1. AgCuCdSiTe4 [I-4]: r²SCAN with spin–orbit coupling (remark: The undoped crystal's own electrons and holes change the coefficient by 10 μV/K or more up to 10¹⁸ per cm³ at 600 K and up to 10¹⁹ at 900 K, and the second set's often at heavier doping and lower temperature too. Those values, of which some even have their sign reversed, hang on the gap, and on giving electrons and holes the same relaxation time. r2SCAN usually makes a gap too narrow. HSE06 gives these bands a gap of 0.96 eV) undoped Seebeck coefficient (300 K) -558 μV/K, undoped Seebeck coefficient (600 K) -270 μV/K, undoped Seebeck coefficient (900 K) -179 μV/K